Relaxed structures from a DFT study of Pt(CH3)(CO)2 adsorbed on Pt(111)

They can include metastable forms and reference structures, such as a clean host or a free molecule. Learned potentials proposed many of the starting structures, and made any amorphous part.

A slab (C3H3O2Pt77), relaxed in rev-vdW-DF2 with the first 38 atoms held:
85
Lattice="12.1874 0 0 -6.0937 10.5546 0 0 0 25" pbc="T T F"
Pt 0 0 6
Pt 4.811 0.555 6
Pt 9.622 1.111 6
Pt 2.245 1.667 6
Pt 7.056 2.222 6
Pt -0.321 2.777 6
Pt 4.49 3.333 6
Pt 9.301 3.889 6
Pt 1.924 4.444 6
Pt 6.735 5 6
Pt -0.641 5.555 6
Pt 4.169 6.111 6
Pt -3.207 6.666 6
Pt 1.604 7.222 6
Pt 6.414 7.777 6
Pt -0.962 8.333 6
Pt 3.849 8.888 6
Pt -3.528 9.444 6
Pt 1.283 9.999 6
Pt 3.207 0.37 8.283
Pt 8.018 0.926 8.283
Pt 0.641 1.481 8.283
Pt 5.452 2.037 8.283
Pt 10.263 2.592 8.283
Pt 2.886 3.148 8.283
Pt 7.697 3.703 8.283
Pt 0.321 4.259 8.283
Pt 5.132 4.814 8.283
Pt -2.245 5.37 8.283
Pt 2.566 5.925 8.283
Pt 7.377 6.481 8.283
Pt 0 7.036 8.283
Pt 4.811 7.592 8.283
Pt -2.566 8.147 8.283
Pt 2.245 8.703 8.283
Pt -5.132 9.258 8.283
Pt -0.321 9.814 8.283
Pt 4.49 10.369 8.283
Pt 6.429 0.747 10.511
Pt 11.229 1.3 10.533
Pt 8.674 2.414 10.533
Pt 6.091 3.509 10.535
Pt -1.266 4.082 10.538
Pt 3.513 4.625 10.539
Pt 8.346 5.183 10.527
Pt 0.954 5.734 10.539
Pt 5.756 6.281 10.531
Pt 3.18 7.406 10.537
Pt -4.191 7.953 10.522
Pt 5.44 9.068 10.533
Pt 2.884 10.181 10.532
Pt 1.604 0.201 10.558
Pt 3.828 1.849 10.563
Pt 1.304 2.932 10.61
Pt -1.601 6.886 10.595
Pt 0.601 8.522 10.594
Pt -1.925 9.635 10.585
Pt 4.936 0.673 12.786
Pt 9.636 1.129 12.832
Pt 7.114 2.261 12.836
Pt -0.331 2.781 12.845
Pt 4.501 3.386 12.824
Pt 9.309 3.906 12.833
Pt 1.907 4.472 12.845
Pt 6.73 5.003 12.828
Pt -0.641 5.56 12.842
Pt 4.144 6.11 12.835
Pt -3.23 6.618 12.836
Pt 1.584 7.235 12.842
Pt 6.333 7.741 12.829
Pt 3.814 8.884 12.835
Pt -3.668 9.315 12.757
Pt 1.319 10.028 12.826
Pt 6.037 10.549 12.819
Pt 2.258 1.658 13.063
Pt -0.989 8.384 13.086
Pt -2.536 10.27 14.864
C 2.446 1.467 15.046
C -1.166 8.705 15.061
O 2.111 2.113 15.965
O -0.636 8.224 15.99
C -3.241 9.74 16.759
H -3.218 8.65 16.866
H -4.251 10.137 16.904
H -2.539 10.207 17.467

A slab (C3H3O2Pt77), relaxed in rev-vdW-DF2 with the first 38 atoms held:
85
Lattice="12.1874 0 0 -6.0937 10.5546 0 0 0 25" pbc="T T F"
Pt 0 0 6
Pt 4.811 0.555 6
Pt 9.622 1.111 6
Pt 2.245 1.667 6
Pt 7.056 2.222 6
Pt -0.321 2.777 6
Pt 4.49 3.333 6
Pt 9.301 3.889 6
Pt 1.924 4.444 6
Pt 6.735 5 6
Pt -0.641 5.555 6
Pt 4.169 6.111 6
Pt -3.207 6.666 6
Pt 1.604 7.222 6
Pt 6.414 7.777 6
Pt -0.962 8.333 6
Pt 3.849 8.888 6
Pt -3.528 9.444 6
Pt 1.283 9.999 6
Pt 3.207 0.37 8.283
Pt 8.018 0.926 8.283
Pt 0.641 1.481 8.283
Pt 5.452 2.037 8.283
Pt 10.263 2.592 8.283
Pt 2.886 3.148 8.283
Pt 7.697 3.703 8.283
Pt 0.321 4.259 8.283
Pt 5.132 4.814 8.283
Pt -2.245 5.37 8.283
Pt 2.566 5.925 8.283
Pt 7.377 6.481 8.283
Pt 0 7.036 8.283
Pt 4.811 7.592 8.283
Pt -2.566 8.147 8.283
Pt 2.245 8.703 8.283
Pt -5.132 9.258 8.283
Pt -0.321 9.814 8.283
Pt 4.49 10.369 8.283
Pt 6.433 0.732 10.513
Pt 11.223 1.292 10.533
Pt 8.65 2.412 10.527
Pt 1.262 2.958 10.519
Pt -1.304 4.082 10.531
Pt 8.318 5.195 10.538
Pt 0.957 5.735 10.529
Pt 5.773 6.291 10.542
Pt -1.615 6.852 10.537
Pt 3.211 7.381 10.537
Pt 0.643 8.51 10.533
Pt 5.453 9.059 10.537
Pt 2.896 10.174 10.531
Pt 1.612 0.16 10.561
Pt 3.854 1.84 10.585
Pt 6.06 3.506 10.594
Pt 3.536 4.584 10.596
Pt -4.158 7.995 10.606
Pt -1.941 9.622 10.567
Pt 4.958 0.472 12.784
Pt 9.611 1.113 12.831
Pt 2.077 1.762 12.757
Pt 7.088 2.213 12.83
Pt -0.404 2.818 12.829
Pt 9.272 3.892 12.833
Pt 1.874 4.492 12.836
Pt 6.724 5.003 12.84
Pt -0.67 5.57 12.837
Pt 4.162 6.102 12.837
Pt -3.212 6.66 12.842
Pt 1.618 7.209 12.835
Pt 6.401 7.767 12.844
Pt -0.929 8.292 12.83
Pt 3.853 8.882 12.831
Pt 1.342 9.963 12.837
Pt 6.041 10.548 12.82
Pt 4.47 3.288 13.084
Pt -3.519 9.467 13.072
Pt 3.41 1.114 14.863
C 4.387 2.956 15.059
C -3.377 9.715 15.053
O 4.789 3.544 15.991
O -3.561 9.015 15.975
C 2.591 1.479 16.752
H 1.693 0.869 16.892
H 2.372 2.547 16.856
H 3.373 1.179 17.466

A slab (C3H3O2Pt77), relaxed in rev-vdW-DF2 with the first 38 atoms held:
85
Lattice="12.1874 0 0 -6.0937 10.5546 0 0 0 25" pbc="T T F"
Pt 0 0 6
Pt 4.811 0.555 6
Pt 9.622 1.111 6
Pt 2.245 1.667 6
Pt 7.056 2.222 6
Pt -0.321 2.777 6
Pt 4.49 3.333 6
Pt 9.301 3.889 6
Pt 1.924 4.444 6
Pt 6.735 5 6
Pt -0.641 5.555 6
Pt 4.169 6.111 6
Pt -3.207 6.666 6
Pt 1.604 7.222 6
Pt 6.414 7.777 6
Pt -0.962 8.333 6
Pt 3.849 8.888 6
Pt -3.528 9.444 6
Pt 1.283 9.999 6
Pt 3.207 0.37 8.283
Pt 8.018 0.926 8.283
Pt 0.641 1.481 8.283
Pt 5.452 2.037 8.283
Pt 10.263 2.592 8.283
Pt 2.886 3.148 8.283
Pt 7.697 3.703 8.283
Pt 0.321 4.259 8.283
Pt 5.132 4.814 8.283
Pt -2.245 5.37 8.283
Pt 2.566 5.925 8.283
Pt 7.377 6.481 8.283
Pt 0 7.036 8.283
Pt 4.811 7.592 8.283
Pt -2.566 8.147 8.283
Pt 2.245 8.703 8.283
Pt -5.132 9.258 8.283
Pt -0.321 9.814 8.283
Pt 4.49 10.369 8.283
Pt 1.582 0.175 10.522
Pt 11.213 1.29 10.533
Pt 8.657 2.403 10.532
Pt 6.108 3.524 10.511
Pt -1.28 4.077 10.533
Pt 8.352 5.191 10.533
Pt 5.77 6.286 10.535
Pt -1.587 6.859 10.538
Pt 3.192 7.402 10.539
Pt -4.162 7.96 10.527
Pt 0.633 8.511 10.539
Pt 5.435 9.058 10.531
Pt 2.859 10.183 10.537
Pt 6.374 0.745 10.594
Pt 3.848 1.858 10.585
Pt 1.283 2.978 10.558
Pt 3.507 4.626 10.563
Pt 0.983 5.709 10.61
Pt -1.921 9.664 10.595
Pt 9.586 1.106 12.835
Pt 2.105 1.536 12.758
Pt 7.091 2.25 12.826
Pt -0.378 2.771 12.819
Pt 4.614 3.45 12.786
Pt 9.315 3.906 12.832
Pt 6.792 5.037 12.836
Pt -0.652 5.558 12.845
Pt 4.18 6.163 12.824
Pt -3.2 6.682 12.834
Pt 1.586 7.248 12.845
Pt 6.409 7.78 12.828
Pt -0.963 8.336 12.842
Pt 3.822 8.886 12.835
Pt -3.551 9.394 12.836
Pt 1.263 10.011 12.842
Pt 6.012 10.518 12.829
Pt 4.783 0.606 13.086
Pt 1.936 4.434 13.063
Pt 3.236 2.491 14.864
C 2.12 4.24 15.045
C 4.605 0.925 15.061
O 5.134 0.443 15.99
O 1.78 4.885 15.965
C 2.526 1.959 16.757
H 2.559 0.87 16.868
H 1.512 2.347 16.895
H 3.219 2.436 17.467

A slab (C3H3O2Pt77), relaxed in rev-vdW-DF2 with the first 38 atoms held:
85
Lattice="12.1874 0 0 -6.0937 10.5546 0 0 0 25" pbc="T T F"
Pt 0 0 6
Pt 4.811 0.555 6
Pt 9.622 1.111 6
Pt 2.245 1.667 6
Pt 7.056 2.222 6
Pt -0.321 2.777 6
Pt 4.49 3.333 6
Pt 9.301 3.889 6
Pt 1.924 4.444 6
Pt 6.735 5 6
Pt -0.641 5.555 6
Pt 4.169 6.111 6
Pt -3.207 6.666 6
Pt 1.604 7.222 6
Pt 6.414 7.777 6
Pt -0.962 8.333 6
Pt 3.849 8.888 6
Pt -3.528 9.444 6
Pt 1.283 9.999 6
Pt 3.207 0.37 8.283
Pt 8.018 0.926 8.283
Pt 0.641 1.481 8.283
Pt 5.452 2.037 8.283
Pt 10.263 2.592 8.283
Pt 2.886 3.148 8.283
Pt 7.697 3.703 8.283
Pt 0.321 4.259 8.283
Pt 5.132 4.814 8.283
Pt -2.245 5.37 8.283
Pt 2.566 5.925 8.283
Pt 7.377 6.481 8.283
Pt 0 7.036 8.283
Pt 4.811 7.592 8.283
Pt -2.566 8.147 8.283
Pt 2.245 8.703 8.283
Pt -5.132 9.258 8.283
Pt -0.321 9.814 8.283
Pt 4.49 10.369 8.283
Pt 11.233 1.279 10.54
Pt 3.857 1.859 10.523
Pt 8.674 2.401 10.54
Pt 1.294 2.956 10.534
Pt 6.108 3.516 10.535
Pt -1.269 4.064 10.537
Pt 3.542 4.633 10.537
Pt 8.355 5.186 10.536
Pt 0.976 5.743 10.534
Pt 5.793 6.304 10.541
Pt -1.585 6.851 10.533
Pt 3.224 7.409 10.541
Pt 5.458 9.076 10.54
Pt 1.625 0.173 10.559
Pt 6.439 0.729 10.579
Pt -4.146 7.975 10.557
Pt 0.665 8.531 10.575
Pt -1.908 9.631 10.561
Pt 2.861 10.176 10.612
Pt 0.044 0.004 12.844
Pt 4.821 0.663 12.811
Pt 9.667 1.128 12.842
Pt 2.265 1.69 12.831
Pt 7.097 2.275 12.83
Pt -0.283 2.776 12.833
Pt 4.521 3.371 12.834
Pt 9.338 3.89 12.833
Pt 1.958 4.443 12.831
Pt 6.771 5.029 12.832
Pt -0.607 5.532 12.829
Pt 4.211 6.122 12.835
Pt -3.178 6.66 12.828
Pt 1.661 7.186 12.829
Pt 6.466 7.793 12.841
Pt -0.921 8.254 12.826
Pt 3.909 8.884 12.845
Pt -3.468 9.459 12.915
Pt 1.32 10.001 13.065
Pt -1.103 9.68 14.965
C 1.065 9.944 14.993
H -0.43 7.244 15.767
O 1.664 10.021 15.996
H -2.109 7.627 16.317
C -1.075 7.986 16.252
C 4.528 0.233 16.408
H -0.684 8.263 17.236
O 4.207 0.897 17.288

A slab (C3H3O2Pt77), relaxed in rev-vdW-DF2 with the first 38 atoms held:
85
Lattice="12.1874 0 0 -6.0937 10.5546 0 0 0 25" pbc="T T F"
Pt 0 0 6
Pt 4.811 0.555 6
Pt 9.622 1.111 6
Pt 2.245 1.667 6
Pt 7.056 2.222 6
Pt -0.321 2.777 6
Pt 4.49 3.333 6
Pt 9.301 3.889 6
Pt 1.924 4.444 6
Pt 6.735 5 6
Pt -0.641 5.555 6
Pt 4.169 6.111 6
Pt -3.207 6.666 6
Pt 1.604 7.222 6
Pt 6.414 7.777 6
Pt -0.962 8.333 6
Pt 3.849 8.888 6
Pt -3.528 9.444 6
Pt 1.283 9.999 6
Pt 3.207 0.37 8.283
Pt 8.018 0.926 8.283
Pt 0.641 1.481 8.283
Pt 5.452 2.037 8.283
Pt 10.263 2.592 8.283
Pt 2.886 3.148 8.283
Pt 7.697 3.703 8.283
Pt 0.321 4.259 8.283
Pt 5.132 4.814 8.283
Pt -2.245 5.37 8.283
Pt 2.566 5.925 8.283
Pt 7.377 6.481 8.283
Pt 0 7.036 8.283
Pt 4.811 7.592 8.283
Pt -2.566 8.147 8.283
Pt 2.245 8.703 8.283
Pt -5.132 9.258 8.283
Pt -0.321 9.814 8.283
Pt 4.49 10.369 8.283
Pt 1.596 0.185 10.533
Pt 3.83 1.854 10.532
Pt 3.514 4.621 10.535
Pt 8.341 5.162 10.546
Pt 0.957 5.75 10.534
Pt 5.769 6.283 10.529
Pt -1.604 6.847 10.53
Pt 3.206 7.41 10.535
Pt -4.174 7.95 10.533
Pt 5.444 9.074 10.534
Pt -1.929 9.629 10.529
Pt 6.423 0.735 10.576
Pt 11.22 1.301 10.559
Pt 8.656 2.403 10.566
Pt 1.241 2.961 10.574
Pt 6.096 3.491 10.569
Pt -1.286 4.062 10.568
Pt 0.655 8.55 10.577
Pt 2.873 10.198 10.585
Pt 4.756 0.568 12.81
Pt 2.225 1.676 12.842
Pt 4.456 3.349 12.839
Pt 1.922 4.453 12.843
Pt 6.714 5.03 12.838
Pt -0.624 5.612 12.826
Pt 4.166 6.113 12.829
Pt -3.225 6.68 12.83
Pt 1.613 7.206 12.83
Pt 6.408 7.769 12.831
Pt -1.008 8.333 12.817
Pt 3.851 8.874 12.824
Pt -3.543 9.446 12.826
Pt -6.059 10.515 12.828
Pt 9.676 1.077 12.866
Pt 6.993 2.264 12.892
Pt 9.277 3.96 12.898
Pt -0.271 2.813 13.017
Pt 1.223 9.952 13.014
C 10.237 2.641 14.159
C 0.862 10.197 15.018
Pt 8.126 1.161 15.115
O 9.959 2.571 15.358
O 0.206 9.52 15.73
C 7.488 1.733 16.986
H 7.526 2.831 17.013
H 6.481 1.362 17.206
H 8.221 1.304 17.689
